Calculated properties

r²SCAN run on amorphous Sn50Si28Ga22 oxide (remark: a learned potential made the glass) finished: zero-frequency dielectric constant = 10.9
r2SCAN with HSE06's shift run on (Y2O3)0.55(SiO2)0.45 glass (remark: a learned potential made the glass) finished: calculated band gap energy by the Tauc method = 5.78 eV, real part of the refractive index at 633 nm = 1.871
r2SCAN with HSE06's shift run on (SiO2)0.75(ZrO2)0.25 glass (remark: a learned potential made the glass) finished: calculated band gap energy by the Tauc method = 5.93 eV, real part of the refractive index at 633 nm = 1.601
HSE06 run on (La2O3)0.446(Al2O3)0.339(SiO2)0.214 glass (remark: a learned potential made the glass) finished: calculated E_gap (incl. tail states) = 5.25 eV
r²SCAN run on amorphous La55Hf45 oxynitride with 44% N (remark: a learned potential made the glass) finished: zero-frequency dielectric constant = 23.7
r²SCAN run on (SiO2)0.675(B2O3)0.238(Al2O3)0.086 glass (remark: a learned potential made the glass) finished: zero-frequency dielectric constant = 4.22
r²SCAN run on (Al2O3)0.505(Y2O3)0.193(Ta2O5)0.138(SiO2)0.165 glass (remark: a learned potential made the glass) finished: ΔE_f = -3.226 eV per atom
r2SCAN+rVV10 run on (ZrO2)0.656(SiO2)0.302(Y2O3)0.042 glass (remark: a learned potential made the glass) finished: density = 4.546 g/cm^3, Young modulus = 117 GPa, average cation coordination number = 5.71, average bond length d_avg = 2.047 angstrom, energy of formation = -3.46 eV per atom
r2SCAN with HSE06's shift run on amorphous As47Ga21S22Se10 (remark: a learned potential made the glass) finished: real part of the refractive index at 1550 nm = 3.260
r2SCAN+rVV10 run on (SiO2)0.772(B2O3)0.17(CaO)0.058 glass (remark: a learned potential made the glass) finished: density = 2.110 g/cm^3, Young modulus = 48.5 GPa, average cation coordination number = 3.80, average bond length d_avg = 1.620 angstrom, energy of formation = -2.86 eV per atom
r2SCAN with HSE06's shift run on (Ta2O5)0.8(Y2O3)0.13(Al2O3)0.07 glass (remark: a learned potential made the glass) finished: calculated band gap energy by the Tauc method = 4.73 eV, real part of the refractive index at 633 nm = 2.081
r2SCAN with HSE06's shift run on (HfO2)0.57(MgO)0.43 glass (remark: a learned potential made the glass) finished: calculated band gap energy by the Tauc method = 5.55 eV, real part of the refractive index at 633 nm = 1.947
r2SCAN with HSE06's shift run on (HfO2)0.701(La2O3)0.299 glass (remark: a learned potential made the glass) finished: calculated band gap energy by the Tauc method = 5.43 eV, real part of the refractive index at 633 nm = 2.057
r²SCAN run on amorphous Ge22In6Se72 (remark: a learned potential made the glass) finished: zero-frequency dielectric constant = 9.22
r2SCAN+rVV10 run on amorphous Sn62Zn38 oxide (remark: a learned potential made the glass) finished: density = 6.298 g/cm^3, Young modulus = 109 GPa, average cation coordination number = 5.36, average bond length d_avg = 2.048 angstrom, energy of formation = -1.70 eV per atom
r2SCAN+rVV10 run on (SiO2)0.598(B2O3)0.128(La2O3)0.091(TiO2)0.183 glass (remark: a learned potential made the glass) finished: density = 3.216 g/cm^3, Young modulus = 66.5 GPa, average cation coordination number = 4.45, average bond length d_avg = 1.856 angstrom, energy of formation = -3.06 eV per atom
r2SCAN with HSE06's shift run on Ge50Sb6Te44 glass (remark: a learned potential made the glass; this method failed a lab check: Tauc gap, between like materials) finished: calculated band gap energy by the Tauc method = 0.240 eV
r2SCAN with HSE06's shift run on Ge36As29Te35 glass (remark: a learned potential made the glass) finished: real part of the refractive index at 1550 nm = 4.447
r²SCAN run on SiO0.181N1.213 glass (remark: a learned potential made the glass) finished: zero-frequency dielectric constant = 8.03
r²SCAN run on (La2O3)0.278(SiO2)0.496(Al2O3)0.226 glass (remark: a learned potential made the glass) finished: zero-frequency dielectric constant = 12.1
r2SCAN+rVV10 run on amorphous Zn80Ge20 oxide (remark: a learned potential made the glass) finished: density = 5.213 g/cm^3, Young modulus = 82.2 GPa, average cation coordination number = 4.14, average bond length d_avg = 1.937 angstrom, energy of formation = -1.61 eV per atom
r2SCAN+rVV10 run on amorphous Ti70Al30 oxide (remark: a learned potential made the glass) finished: density = 3.723 g/cm^3, Young modulus = 136 GPa, average cation coordination number = 5.35, average bond length d_avg = 1.906 angstrom, energy of formation = -3.26 eV per atom
r2SCAN+rVV10 run on amorphous Si38Ba35B27 oxynitride with 19% N (remark: a learned potential made the glass) finished: density = 3.826 g/cm^3, average bond length d_avg = 2.246 angstrom, energy of formation = -2.64 eV per atom
r2SCAN with HSE06's shift run on (ZnO)0.72(SnO2)0.204(Ga2O3)0.075 glass (remark: a learned potential made the glass) finished: real part of the refractive index at 633 nm = 2.040
r2SCAN with HSE06's shift run on (In2O3)0.562(SnO2)0.344(ZnO)0.094 glass (remark: a learned potential made the glass) finished: real part of the refractive index at 633 nm = 2.122
r²SCAN run on (SnO2)0.65(GeO2)0.22(ZnO)0.13 glass (remark: a learned potential made the glass) finished: zero-frequency dielectric constant = 13.0
r²SCAN run on (ZnO)0.742(WO3)0.183(Ga2O3)0.075 glass (remark: a learned potential made the glass) finished: zero-frequency dielectric constant = 12.2
r2SCAN+rVV10 run on (HfO2)0.603(ZrO2)0.339(La2O3)0.058 glass (remark: a learned potential made the glass) finished: density = 7.787 g/cm^3, Young modulus = 133 GPa, average cation coordination number = 6.48, average bond length d_avg = 2.163 angstrom, energy of formation = -3.72 eV per atom
r2SCAN with HSE06's shift run on Al0.89La0.11O0.704N0.531 glass (remark: a learned potential made the glass) finished: real part of the refractive index at 633 nm = 1.935
r²SCAN run on amorphous Si72Ta28 oxide (remark: a learned potential made the glass) finished: ΔE_f = -2.916 eV per atom
r²SCAN run on (Al2O3)0.416(BaO)0.4(P2O5)0.184 glass (remark: a learned potential made the glass) finished: zero-frequency dielectric constant = 8.86
r²SCAN run on (ZnO)0.889(Ga2O3)0.111 glass (remark: a learned potential made the glass) finished: zero-frequency dielectric constant = 11.8